DFT results

Compound & Symmetry & System & Theory & Remark & Result \\
\hline
gaseous Al(N(CH3)2)2(CH3O) & - & - & PBE0-D3(BJ) & - & Al–N distance, centre to ligand 1.774 angstrom; Al–O distance, centre to ligand 1.69 angstrom; q(Al) from IAO population analysis, central atom 1.29 e; Bader charge on the central Al 2.46 e \\
O-deficient, Sc-doped monoclinic HfO₂ (P21/c), 6.25% of cation sites holding Sc and 1.56% of O sites empty for charge neutrality & - & epitaxially strained to the (001) plane of the polar phase at -3% biaxial strain, in its own lowest-energy orientation, single Hf₃₀Sc₂O₆₃ SQS & LDA & not checked against measurements & ΔE vs. polar Pca21 film -37.6 meV per formula unit \\
a-SiO₂ with 4.1 surface OH sites per nm² & - & band of the symmetric Si-Cl stretch of Cl bonded to Si (mixed with the motion of the slab's own bonds; skeletal bend at Si bonded to three Cl and O; one mode per cell) at the reacting site before the step O-H* + O-SiCl3* → (O)2SiCl2* + HCl (earlier: SiCl4 binds at O-H and loses Cl as HCl), cell area 1.5 nm² & rev-vdW-DF2 & not checked against measurements; one small patch, and a learned potential made the glass; less sure, as it couples to atoms that were held & IR intensity per cell from the dynamic dipole normal to the surface 14 km/mol \\
amorphous In-Ga oxide (In:Ga = 3:1) & - & In atom (bonded to 6 O at 2.07 to 2.40 Å), defect-free, quenched sample 3 & r2SCAN with semicore states & such values missed their lab check, which had only other elements; a learned potential made the glass & QCC C_Q for In-115 217 MHz \\
isolated Mg⁰–Xe⁰ atom pair & - & energetically most favorable electronic state identified & scalar-relativistic r2SCAN & - & splitting between the two lowest-energy electron configurations found (R = 0.4 Å) 0.34 eV; splitting between the two lowest-energy electron configurations found (R = 0.45 Å) 0.25 eV; splitting between the two lowest-energy electron configurations found (R = 0.5 Å) 0.27 eV; splitting between the two lowest-energy electron configurations found (R = 0.6 Å) 0.62 eV; splitting between the two lowest-energy electron configurations found (R = 0.7 Å) 0.69 eV; splitting between the two lowest-energy electron configurations found (R = 0.8 Å) 0.29 eV \\
amorphous Ga₂O₃ & - & O atom (bonded to 3 Ga; 2.69 Å from the defect) at an O vacancy holding two H (charge +2; as one H on metal and a hydroxyl; the missing O was bonded to 3 Ga; nearest metals Ga at 1.8 Å, Ga at 1.9 Å, Ga at 2.2 Å, Ga at 2.8 Å and Ga at 2.9 Å) & r²SCAN & not checked against measurements; a learned potential made the glass; without the cell's charged background, about 0.2 eV higher per unit of positive charge; with the core hole its sign may differ & initial-state contribution to the O 1s binding energy shift from the average over O atoms in the defect-free film 0.68 eV; initial-state chemical shift of the O 1s XPS binding energy from the same atom's defect-free value 0.63 eV \\
hydroxylated α-Al2O3(0001), with 15.3 bridging OH per nm² & - & Al atom (in C2H6Al; bonded to 2 C, and to 2 O of the surface) of the adsorbed product of the step O-SiMe3* + Al2Me6 → O-Al2Me5* + SiMe4 (earlier: SiMe3(NMe2) binds at O-H and loses NMe2 as HNMe2), coverage 0.73 per nm² & PBEsol ΔSCF on r2SCAN+rVV10 geometries & not checked against measurements; the product may have lower forms & core-level Al 2p3/2 binding-energy shift (relative to Al bonded to 4 C in gaseous Al2Me6) -1.59 eV \\
α-AlF3 & R-3c & interstitial O & r²SCAN & the spin is unsure; a lower state may be missing & no. of unpaired e⁻ (charge +1) 1; no. of unpaired e⁻ (charge 0) 0.0; no. of unpaired e⁻ (charge -1) 1; μ_O in the PAW sphere at defect charge state q = +1 0.59 Bohr magnetons; μ_O in the PAW sphere at defect charge state q = -1 0.47 Bohr magnetons \\
TS2 structure on the Si–O cleavage pathway of Si(OH)₂F-OSi(OH)₃ (a molecular model of SiO₂) reacting with NH₃ in water & - & 3 further explicit waters, etchant at 1 mol/L, associative path; at this point: Si-O forms & ωB97M-V/SMD//B3LYP-D4 & - & Wiberg bond order between the central Si and the leaving O 0.62; q_IAO(central Si) 1.91 e; q_IAO(leaving O) -1.04 e; Wiberg bond order (WBO) of the forming silicon–oxygen bond 0.06 \\
AlN(0001) with 75% of the surface Al atoms bearing NH₂ and 25% bearing NH₃ & - & MoCl5 adsorbed, 1.00 nm² supercell, gas pressure 10 Pa & transition-state theory on r2SCAN+rVV10 & not checked against measurements; includes a surface proton's move; the polar slab has an unscreened field & log10 of the fractional coverage of physisorbed or chemisorbed intact molecules in equilibrium with the gas at 250 °C, not counting reactions -3.3 \\
Al₃V & I4/mmm & aluminum vacancy (Vac_{Al}), Al 4d site, D0_22 structure & RPBE + dilute-defect thermodynamics & not checked against measurements & effective energy of formation of the defect at low temperature, stoichiometric crystal 1.76 eV \\
CH₂NC_ads → CH₂_ads + CN_ads step on the Ru/Si-terminated surface of CsCl-type RuSi(110) & - & - & harmonic transition-state theory on RPBE//rev-vdW-DF2 & - & log10(k1/s⁻¹), forward step, T = 200 °C 5.4; log10(k1/s⁻¹), forward step, T = 300 °C 6.8; log10(k1/s⁻¹), forward step, T = 400 °C 7.9; base-10 logarithm of the per-site reverse rate constant in s⁻¹ at 300 °C and unit coverages 8.4 \\